Simulation summary

compound, symmetry, system, theory, remark, result
LaZrPd6, P4/mmm, "neutral point defect Pd(Zr), 32-atom cell", v2-sregTM, -, "near-Fermi-level density of states (DOS, window half-width ≈ 0.4 eV) 0.464 states/eV per atom"
LaPt3Sn, P4mm, "neutral Pt vacancy (10-fold site), 30-atom cell", mBEEF, -, "near-Fermi-level density of states (DOS, window half-width ≈ 0.4 eV) 0.432 states/eV per atom"
PtCoNi6, Pmm2, -, revTPSS, -, "near-Fermi-level density of states (DOS, window half-width ≈ 0.4 eV) 1.413 states/eV per atom; near-EF spin polarization -70.04 %; max. atomic spin moment ms 1.914 Bohr magnetons"
ordered Ba0.75Sr0.25Mg2, P3m1, "point defect La(Ba) (next to 3 Ba, 12 Mg and 1 Sr), 1 in 9", r2SCAN+SOC, -, "near-Fermi-level density of states (DOS, window half-width ≈ 0.4 eV) 0.771 states/eV per atom"
β-Hg, -, -, vdW-DF2, doubtful, "near-Fermi-level density of states (DOS, window half-width ≈ 0.4 eV) 0.188 states/eV per atom"
Y3NiGa3Si2, P31m, "neutral point defect Si(Ga), 27-atom cell", r2SCAN+rVV10, -, "near-Fermi-level density of states (DOS, window half-width ≈ 0.4 eV) 0.413 states/eV per atom"
Ca2PdAl3, P63/mmc, -, DFT-r2SCAN, -, "near-Fermi-level density of states (DOS, window half-width ≈ 0.4 eV) 0.398 states/eV per atom"
Na2MgIrO4, P2/m, -, DFT-HSE06, -, "near-Fermi-level density of states (DOS, window half-width ≈ 0.4 eV) 0.009 states/eV per atom; max. atomic spin moment ms 0.575 Bohr magnetons"
ScTiPd2, P4/mmm, "neutral point defect V(Pd), 32-atom cell", DFT-HSE06, -, "near-Fermi-level density of states (DOS, window half-width ≈ 0.4 eV) 0.692 states/eV per atom"
PdZn7, Fm-3m, "point defect Al(Zn) (next to 12 Zn), 1 in 28", DFT-r2SCAN, -, "near-Fermi-level density of states (DOS, window half-width ≈ 0.4 eV) 0.264 states/eV per atom"
Sr2PtZn3Ga4, P-4m2, "neutral point defect Pt(Zn) (5-fold site), 30-atom cell", r2SCAN+SOC, -, "near-Fermi-level density of states (DOS, window half-width ≈ 0.4 eV) 0.407 states/eV per atom"
La2CuZnSi2, P-6m2, "neutral point defect V(La), 24-atom cell", AM05, -, "near-Fermi-level density of states (DOS, window half-width ≈ 0.4 eV) 0.568 states/eV per atom"
Ti2VMoC4, R3m, "Al substituting for Ti (site 1 of 2), 1 in 8", DFT-r2SCAN, "doubtful: the cells may differ in a second way, such as a distortion that only some of them made, so their differences needn't come from the stated change", "near-Fermi-level density of states (DOS, window half-width ≈ 0.4 eV) 0.323 states/eV per atom"
CoAl5, I4/mcm, "Mn substituting for Co, 1 in 4", DFT-PBEsol, -, "near-Fermi-level density of states (DOS, window half-width ≈ 0.4 eV) 0.446 states/eV per atom; near-EF spin polarization -8.77 %; net spin magnetic moment per cell 0.874 Bohr magnetons; max. atomic spin moment ms 0.767 Bohr magnetons"
Y8Ge5Te, I-4, "point defect Bi(Ge) (site 1 of 2), 1 in 10", DFT-r2SCAN, -, "near-Fermi-level density of states (DOS, window half-width ≈ 0.4 eV) 0.708 states/eV per atom"
MgLaSn, I4/mmm, "neutral Sn vacancy, 30-atom cell", DFT (LDA), -, "near-Fermi-level density of states (DOS, window half-width ≈ 0.4 eV) 0.592 states/eV per atom"